Computed values

crystal & system & theory & remark & result \\
\hline
bare (110) face of tungsten & reaction Hf(NEtMe)4 → C12H31HfN4* + H* (by C-H scission; Hf(NEtMe)4 = tetrakis(ethylmethylamido)hafnium) at a full inhibitor layer of butanethiol (bound by BuSH → C4H9S* + ½ H2; 6.1 per nm²), less one molecule per cell,, 1.48 nm² cell & rev-vdW-DF2//r²SCAN+rVV10 & not checked against measurements; the reference layer relaxed to a lower form & ΔE, separated reactants → adsorbed products 1.61 eV \\
bare Mo(110) & MoCl5 adsorbed on a full inhibitor layer of 1-hexene (bound by BuCHCH2 → BuCHCH2*; 3.3 per nm²), less one molecule per cell,, 1.54 nm² cell & optB88-vdW//r²SCAN+rVV10 & not checked against measurements; the inhibitors move aside, over an unknown barrier & molecular adsorption energy, E(surface + molecule) − E(surface) − E(molecule) -6.00 eV \\
amorphous SiO2 with 4.1 OH per nm² & H2O adsorbed on a full inhibitor layer of trimethoxy(phenyl)silane (bound by SiPh(OMe)3 + H* → SiC8H11O2* + CH4O; 2.1 per nm²), 1.45 nm² cell, gas at 10 Pa & transition-state theory on optB88-vdW//r²SCAN+rVV10 & r2SCAN+rVV10 missed its lab check on layers' densities and losses; one patch of a glass that a learned potential made; the slab has a lower form & log10 of the equilibrium site occupancy (fraction of sites) by the intact molecule at 250 °C, neglecting reactions -5.6 \\
pristine NiAl(110) & reaction HfCp(NMe2)3 → C11H22HfN3* + H* (by C-H scission; HfCp(NMe2)3 = (cyclopentadienyl)tris(dimethylamido)hafnium), 0.92 nm² cell & r²SCAN+rVV10 & this method missed its lab check on barriers & E_TS relative to the separated reactants -0.22 eV \\
pristine TiN(100) & reaction Ru(EtCp)2 → C14H17Ru* + H* (by C-H scission, on the surface's metal atoms; Ru(EtCp)2 = bis(ethylcyclopentadienyl)ruthenium) at a full inhibitor layer of diethyl sulfide (bound by Et2S → C2H5S* + C2H5*; 2.2 per nm²), less one molecule per cell,, 1.78 nm² cell, gas at 10 Pa & transition-state theory on r²SCAN+rVV10 & not checked against measurements; assumes that the H is carried off; no saddle was found; other bonds change too; the inhibitors move aside, over an unknown barrier; the products lie above the transition state; with estimated vibrations & base-10 logarithm of the per-site net rate in s⁻¹ at 150 °C, assuming no competing reactions 0.0; base-10 logarithm of the per-site net rate in s⁻¹ at 250 °C, assuming no competing reactions -0.2; base-10 logarithm of the per-site net rate in s⁻¹ at 350 °C, assuming no competing reactions -0.2 \\
bare (0001) face of ruthenium & bis(ethylcyclopentadienyl)ruthenium adsorbed on a full inhibitor layer of (dimethylamino)dimethyl(3,3,3-trifluoropropyl)silane (bound by SiMe2(C2H4CF3)(NMe2) → SiC7H15NF3* + ½ H2; 1.9 per nm²), less one molecule per cell,, 1.57 nm² cell & optB88-vdW//r²SCAN+rVV10 & not checked against measurements & molecular adsorption energy, E(surface + molecule) − E(surface) − E(molecule) -1.58 eV \\
amorphous Al2O3 with 7.2 OH per 100 Å² of surface & reaction O-H* + MoCl5 → O-MoCl4* + HCl at a full inhibitor layer of FC6H4NH2 (bound by FC6H4NH2 + OH* → C6H5NF* + H2O; 3.6 per nm²), less one molecule per cell,, 1.11 nm² cell, gas at 10 Pa & transition-state theory on optB88-vdW//r²SCAN+rVV10 & not checked against measurements; one patch of a glass that a learned potential made; the slab has a lower form; with estimated vibrations & k_B T² d ln k/dT for the reaction from the adsorbed state at 400 °C 0.64 eV; log10 of the forward rate constant from the adsorbed state (s⁻¹) at 400 °C 9.7; log10 of the fraction of impinging molecules that react at 400 °C -0.8 \\
amorphous HfO2 with 6.7 OH per nm² & reaction acetone → C3H5O* + H* (as an enolate), 1.19 nm² cell & optB88-vdW//r²SCAN+rVV10 & r2SCAN+rVV10 missed its lab check on barriers; one patch of a glass that a learned potential made & E_TS − E_IS, with the adsorbed state as initial state (IS) 0.85 eV; E_TS relative to the separated reactants -0.22 eV \\
bare Co(0001) & reaction HfCl4 → HfCl3* + Cl* at a full inhibitor layer of butylphosphonic acid (bound by BuPO3H2 → PC4H10O3* + ½ H2; 5.4 per nm²), less one molecule per cell,, 1.47 nm² cell, gas at 10 Pa & transition-state theory on optB88-vdW//r²SCAN+rVV10 & not checked against measurements; from a constrained structure, not a true saddle; the inhibitors move aside, over an unknown barrier; the top may be a constrained point on the way into the layer; with estimated vibrations & k_B T² d ln k/dT for the reaction from the adsorbed state at 250 °C 0.37 eV; log10 of the forward rate constant from the adsorbed state (s⁻¹) at 250 °C 8.9; log k_b (base 10, backward reaction, s⁻¹) at 250 °C 9.5; log₁₀ of the forward reaction rate per surface site (s⁻¹) at 250 °C, back reaction ignored 2.5 \\
disordered RuO2 layer on Ru(0001), with 3.8 OH per nm² (a model of ruthenium's native oxide) & reaction Ru(chd)(CO)3 → C9H7O3Ru* + H* (by C-H scission; Ru(chd)(CO)3 = tricarbonyl(1,3-cyclohexadiene)ruthenium), 1.57 nm² cell, gas at 10 Pa & transition-state theory on r²SCAN+rVV10 & this method missed its lab check on sticking probabilities; a by-product's leaving isn't counted; a lower, reacted state exists; one patch of a glass that a learned potential made; the product can fall back, so it assumes a further step that takes 1 s; with estimated vibrations & base-10 logarithm of the per-site net rate in s⁻¹ at 150 °C, assuming no competing reactions -3.5; base-10 logarithm of the per-site net rate in s⁻¹ at 250 °C, assuming no competing reactions -3.3; base-10 logarithm of the per-site net rate in s⁻¹ at 350 °C, assuming no competing reactions -3.8; base-10 logarithm of the per-site net rate in s⁻¹ at 450 °C, assuming no competing reactions -5.4 \\
hydroxylated (0001) surface of hexagonal La2O3 with 10.0 OH groups per nm² & reaction MoO2Cl2 → MoO2Cl* + Cl*, 1.20 nm² cell, gas at 10 Pa & transition-state theory on optB88-vdW//r²SCAN+rVV10 & r2SCAN+rVV10 missed its lab check on sticking probabilities; a higher saddle may lie on the way; an unconfirmed saddle; other bonds change too; the product is barely a minimum; the slab has a lower form; the surface has many forms, and lower ones may exist; with estimated vibrations & log k_b (base 10, backward reaction, s⁻¹) at 250 °C 12.3 \\
bare NiSi(010), in the setting Pnma, whose b is the shortest axis versus amorphous HfO2 with 6.7 OH per nm² & initial uptake of tetrakis(dimethylamido)hafnium with no inhibitor, precursor at 10 Pa & transition-state theory on optB88-vdW//r²SCAN+rVV10 (no better than guessing on published processes) & r2SCAN+rVV10 missed its lab check on sticking probabilities; first steps on ideal surfaces, not a film's selectivity; one patch of a glass that a learned potential made; the slab has a lower form; this approach missed its lab check on selectivity; uptake on NiSi(010) may be too high & log10(rate on NiSi(010) / rate on HfO2) at 150 °C 0.0; log10(rate on NiSi(010) / rate on HfO2) at 250 °C 0.0; log10(rate on NiSi(010) / rate on HfO2) at 350 °C 0.0 \\
bare (110) face of copper & HfCl4 adsorbed on a full inhibitor layer of butanethiol (bound by BuSH → C4H9S* + ½ H2; 5.6 per nm²), less one molecule per cell,, 1.08 nm² cell & transition-state theory on rev-vdW-DF2//r²SCAN+rVV10 & not checked against measurements; with estimated vibrations & log10 of the first-order rate constant for molecular desorption in s⁻¹ at 150 °C 12.9 \\
amorphous Si3N4 with 4.3 NH2 and 4.3 NH per nm² & reaction [C5H7O2]* + Ru(cymene)(chd) → [C5H7O2]Ru(cymene)* + chd (Ru(cymene)(chd) = (1,3-cyclohexadiene)(p-cymene)ruthenium) at a full inhibitor layer of acetylacetone (enol) (bound by Hacac + NH2* → C5H7O2* + NH3; 3.4 per nm²), 1.16 nm² cell, gas at 10 Pa & transition-state theory on optB88-vdW//r²SCAN+rVV10 & not checked against measurements; its edge-sharing tetrahedra may be unusually reactive; no saddle was found; one patch of a glass that a learned potential made; the products lie above the transition state; the slab has a lower form; with estimated vibrations & base-10 logarithm of the per-site net rate in s⁻¹ at 150 °C, assuming no competing reactions -20.2; base-10 logarithm of the per-site net rate in s⁻¹ at 250 °C, assuming no competing reactions -16.0; base-10 logarithm of the per-site net rate in s⁻¹ at 350 °C, assuming no competing reactions -13.2 \\
OH/H-terminated Si0.5Ge0.5(100) (Si-OH and Ge-H on every dimer, alternating from side to side along the row) & reaction O-H* + MoCl5 → O-MoCl4* + HCl at a full inhibitor layer of (dimethylamino)trimethylsilane (bound by SiMe3(NMe2) + H* → SiC3H9* + C2H7N; 3.3 per nm²), less one molecule per cell,, 1.22 nm² cell & rev-vdW-DF2//r²SCAN+rVV10 & not checked against measurements; one random arrangement of the alloy & ΔE, separated reactants → adsorbed products -0.83 eV; reaction energy to the fully separated products, referenced to the separated reactants -0.70 eV \\
amorphous InGaZnO4 with 6.9 OH per 100 Å² of surface & tricarbonyl(trimethylenemethane)ruthenium adsorbed on a full inhibitor layer of aniline (bound by aniline + OH* → C6H6N* + H2O; 4.3 per nm²), less one molecule per cell,, 1.16 nm² cell, gas at 10 Pa & transition-state theory on rev-vdW-DF2//r²SCAN+rVV10 & not checked against measurements; one patch of a glass that a learned potential made; the slab has a lower form; with estimated vibrations & log10 of the equilibrium site occupancy (fraction of sites) by the intact molecule at 250 °C, neglecting reactions -9.0 \\